We ran ωB97M-V/SMD//B3LYP-D4 on the first intermediate in the aqueous cleavage of the Si-Si bond of Si(OH)3-SiH(SiH3)2 (a cluster model of silicon) by HF (3 further explicit waters, etchant at 1 mol/L, associative path; at this point: adduct) and found that its Si-Si Wiberg bond order (bond to the leaving group) is 0.85, its intrinsic atomic orbital charge on the central Si is 1.59 e, its intrinsic atomic orbital charge on the leaving Si is -0.09 e and its Si-F Wiberg bond order (new bond) is 0.45.
When TS1 of aqueous Si-Si oxidation by H2O2 in the Si cluster model Si(SiH3)(OH)2-SiH3 (6 further explicit waters, etchant at 1 mol/L, multistep oxidation; at this point: Si-O forms and H transfer) is calculated with ωB97M-V/SMD//B3LYP-D4, the Si-Si Wiberg bond order (bond to the leaving group) is 0.90, the intrinsic atomic orbital charge on the central Si is 1.08 e, the intrinsic atomic orbital charge on the leaving Si is 0.29 e and the Si-O Wiberg bond order (forming bond) is 0.32.
When the first intermediate in the aqueous cleavage of the Si-Si bond of SiF2-Si on an edge of a ten-atom cage cut from silicon and capped with H, as on a (100) face (a cluster model of silicon) by water (helped by NH3) (3 further explicit waters, etchant at 1 mol/L, associative path; at this point: adduct) is calculated with ωB97M-V/SMD//B3LYP-D4, the Si-Si Wiberg bond order (bond to the leaving group) is 0.91, the intrinsic atomic orbital charge on the central Si is 1.18 e, the intrinsic atomic orbital charge on the leaving Si is -0.02 e and the Si-O Wiberg bond order (new bond) is 0.44.
When the second transition state of OH⁻-induced Si-Si bond cleavage in the Si cluster model Si(SiH3)(OH)2-SiH3 in aqueous solution (6 further explicit waters, etchant at 1 mol/L, associative path; at this point: Si-Si breaks) is calculated with ωB97M-V/SMD//B3LYP-D4, the Si-Si Wiberg bond order (bond to the leaving group) is 0.38, the intrinsic atomic orbital charge on the central Si is 1.39 e and the intrinsic atomic orbital charge on the leaving Si is -0.15 e.
When the second transition state in the aqueous oxidation of the Si-Si bond of Si(OH)3-SiH2SiH3 (a cluster model of silicon) by peracetic acid (3 further explicit waters, etchant at 1 mol/L, multistep oxidation; at this point: Si-O forms, Si-Si breaks and O-O breaks) is calculated with ωB97M-V/SMD//B3LYP-D4, the Si-Si Wiberg bond order (bond to the leaving group) is 0.71, the intrinsic atomic orbital charge on the central Si is 1.58 e and the intrinsic atomic orbital charge on the leaving Si is 0.13 e.
We ran ωB97M-V/SMD//B3LYP-D4 on the first transition state in the aqueous cleavage of the Si-Si bond of SiHF2-SiH3 (a cluster model of silicon) by water (helped by NH3) (3 further explicit waters, etchant at 1 mol/L, associative path; at this point: Si-O forms and 2 H transfers) and found that its Si-Si Wiberg bond order (bond to the leaving group) is 0.93, its intrinsic atomic orbital charge on the central Si is 1.31 e, its intrinsic atomic orbital charge on the leaving Si is 0.31 e and its Si-O Wiberg bond order (forming bond) is 0.40.
We ran ωB97M-V/SMD//B3LYP-D4 on the second intermediate in the aqueous cleavage of the Si-Si bond of SiH(SiH3)2-SiH3 (a cluster model of silicon) by HF2⁻ (6 further explicit waters, etchant at 1 mol/L, associative path; at this point: with the bond broken and a new group on the center) and found that its Si-Si Wiberg bond order (bond to the leaving group) is 0.06, its intrinsic atomic orbital charge on the central Si is 0.66 e, its intrinsic atomic orbital charge on the leaving Si is -0.20 e and its Si-F Wiberg bond order (new bond) is 0.53.
We ran ωB97M-V/SMD//B3LYP-D4 on the first intermediate in the aqueous cleavage of the Si-Si bond of SiH2(OH)-SiH3 (a cluster model of silicon) by F⁻ with NH4⁺ (3 further explicit waters, etchant at 1 mol/L, its parts already together, associative path; at this point: adduct) and found that its Si-Si Wiberg bond order (bond to the leaving group) is 0.94, its intrinsic atomic orbital charge on the central Si is 0.92 e, its intrinsic atomic orbital charge on the leaving Si is 0.28 e and its Si-F Wiberg bond order (new bond) is 0.36.
When the first transition state in the aqueous oxidation of the Si-Si bond of SiHF-Si on an edge of a ten-atom cage cut from silicon and capped with H, as on a (100) face (a cluster model of silicon) by H2O2 with HF (3 further explicit waters, etchant at 1 mol/L, its parts already together, multistep oxidation; at this point: Si-O forms and H transfer) is calculated with ωB97M-V/SMD//B3LYP-D4, the Si-Si Wiberg bond order (bond to the leaving group) is 0.93, the intrinsic atomic orbital charge on the central Si is 0.78 e, the intrinsic atomic orbital charge on the leaving Si is -0.01 e and the Si-O Wiberg bond order (forming bond) is 0.29.
When the initial TS of Si–Si bond oxidation in SiH(SiH3)2–SiH3 (silicon cluster model) by HO2⁻ in aqueous solution (4 further explicit waters, etchant at 1 mol/L, multistep oxidation; at this point: Si-O forms) is calculated with ωB97M-V/SMD//B3LYP-D4, the Si-Si Wiberg bond order (bond to the leaving group) is 0.99, the intrinsic atomic orbital charge on the central Si is 0.02 e and the intrinsic atomic orbital charge on the leaving Si is 0.45 e.
We ran ωB97M-V/SMD//B3LYP-D4 on the first transition state in the aqueous cleavage of the Si-Si bond of SiH(OSiH3)2-SiH3 (a cluster model of silicon's native oxide) by HF2⁻ with NH4⁺ (3 further explicit waters, etchant at 1 mol/L, its parts already together, associative path; at this point: Si-F forms and 2 H transfers) and found that its Si-Si Wiberg bond order (bond to the leaving group) is 0.93, its intrinsic atomic orbital charge on the central Si is 1.21 e, its intrinsic atomic orbital charge on the leaving Si is 0.34 e and its Si-F Wiberg bond order (forming bond) is 0.09.
When the second transition state in the aqueous oxidation of the Si-Si bond of Si(OH)-Si at a corner of a ten-atom cage cut from silicon and capped with H, as on a (111) face (a cluster model of silicon) by H2SO5 (3 further explicit waters, etchant at 1 mol/L, its parts already together, multistep oxidation; at this point: Si-O forms, Si-Si breaks, O-O breaks and 2 H transfers) is calculated with ωB97M-V/SMD//B3LYP-D4, the Si-Si Wiberg bond order (bond to the leaving group) is 0.80, the intrinsic atomic orbital charge on the central Si is 0.71 e and the intrinsic atomic orbital charge on the leaving Si is 0.20 e.